With RPBE on rescaled rev-vdW-DF2 geometries, we obtain for Br in place of one Si atom 0.5 Å below the Si-terminated tetragonal MoSi2(112) surface (Br relaxes off the site) (remark: the same calculation in rev-vdW-DF2 missed its lab check on pure metals) a formation energy of substitutional Br on the Si site relative to HBr(g) − 1/2 H2(g) and Si(s) of -0.06 eV and a segregation energy ΔE_seg referenced to a like site 4.4 Å beneath the surface (negative values favour this site) of -4.37 eV.
With r²SCAN+rVV10 on rescaled rev-vdW-DF2 geometries, we obtain for the C54-TiSi2(111) slab with one Ni atom substituted at the Ti site 1.8 Å below its Si-terminated surface (indices refer to a cell with a < b < c) (remark: the same calculation in rev-vdW-DF2 missed its lab check on pure metals; the clean surface is partly reconstructed) a substitutional defect formation energy E_f (μ_Ni from ferromagnetic bulk Ni, μ_Ti from bulk Ti) of 1.86 eV and a segregation energy ΔE_seg referenced to a like site 4.7 Å beneath the surface (negative values favour this site) of -0.38 eV.